DFT results

According to r2SCAN on r2SCAN+rVV10 geometries, a surface Hf atom (bonded to 6 O, and to Cl of the adsorbate; 3.1 Å below the adsorbate-free surface's top heavy atom) beside intact adsorbed SnCl4 on a-HfO2 functionalized with OH at 6.7 groups/nm² (coverage 0.84 per nm²) (remark: one small patch, and a learned potential made the glass) has a Bader effective charge of hafnium in the ground state of 2.66 e and a final-state partial charge on Hf from Bader analysis, including the charge of the core hole of 2.79 e.
According to HSE06 on r2SCAN geometries, an In atom (bonded to 6 O at 2.06 to 2.61 Å) in amorphous In-Zn-O with In:Zn = 5:1 (defect-free, quenched sample 5) (remark: such values missed their lab check, which had only other elements; a learned potential made the glass) has a ¹¹⁵In NQCC (C_Q) of 350 MHz.
According to LC-ωPBE-D3(BJ)/SMD//B3LYP-D4, the aqueous cleavage of the Si-O bond of SiF3-OGa(OH)2(H2O) (a cluster model of a silicate of Ga) by HF2⁻ (3 further explicit waters, etchant at 1 mol/L, an alternative to the lowest path found, associative path) (remark: this method missed its lab check; the metal has fewer neighbors than in many solids, so may react far more easily than its film; the metal may hold too few waters; forms with a further bridge, which can be much lower, were left out) has a largest free energy barrier at 25 °C measured from the reactants or any preceding minimum of 52.1 kJ/mol.
At the ωB97M-V/SMD//B3LYP-D4 level, Si-N bond scission by aqueous HF in Si(OH)3-NHSiH3 (a model cluster for Si3N4) (1 further explicit water, etchant at 1 mol/L, associative path) (remark: this method missed its lab check; the change with temperature is unreliable; ωB97M-V's Si-N barriers are far below those from measured etch rates) shows a largest free energy barrier at 80 °C measured from the reactants or any preceding minimum of 70.9 kJ/mol and a log₁₀(k_TST/s⁻¹) per bond (80 °C, [etchant] = 1 M) of 2.4.
According to LAK on r2SCAN geometries, an O atom (bonded to 1 In and 1 Ga; to 2 In and 1 Ga without the defect; 1.68 Å from the defect) at interstitial H (charge +1; as a hydroxyl; nearest metals In at 2.5 Å, Zn at 2.5 Å, Zn at 2.8 Å, In at 2.9 Å and In at 3.0 Å) in amorphous indium gallium zinc oxide with an atomic ratio of In:Ga:Zn = 3:2:1 (remark: such values missed their lab check; a learned potential made the glass; the sign means little, as η is near 1) has a ¹⁷O quadrupolar coupling constant C_Q of -3.39 MHz.
According to r2SCAN on HSE06 geometries, the In–S complex (In_Ga–S_O) in monoclinic gallium(III) oxide (charge +1, spin 1/2, on the O site with 3 Ga at a mean 1.91 Å and the Ga site with 6 O at a mean 2.00 Å, about C1 symmetry, nucleus: O with 3 Ga at 1.89 to 2.09 Å, 2.39 Å from the atom with the most spin) (remark: this charge is never the stable one; in a test radical the isotropic part was over 25% off the all-electron value) has an isotropic part of the ¹⁷O hyperfine tensor of -109 MHz and an anisotropic ¹⁷O hyperfine coupling constant b (A∥ = a + 2b) of -55.9 MHz.
At the r2SCAN level, B on Ga's site next to interstitial N in wurtzite GaN (space group P63mc) (charge 0, Cs symmetry, atom: the defect's N, with 1 N, 1 B and 1 Ga as neighbours) shows an Einstein frequency along the stiffest axis (all other atoms fixed) of 1051 cm^-1, a middle principal Einstein frequency of the atom with the rest of the lattice held fixed of 671 cm^-1 and an Einstein wavenumber along the softest principal axis (all other atoms fixed) of 270 cm^-1.
At the rev-vdW-DF2 level, an ordered monolayer of the thiol C10H5F17S (R-SH → RS* + ½ H2, R = 1H,1H,2H,2H-perfluorodecyl) on (111) face of bare rhodium (3.22 molecules per nm², 2 per cell) (remark: not checked against measurements) shows a reaction energy per molecule relative to the uncoated surface and gas-phase molecules (negative = favorable) of -2.65 eV, an area-normalized reaction energy with respect to the uncoated substrate and the vapor (negative values favorable) of -8.5 eV/nm² and a bare-substrate work function of 5.45 eV.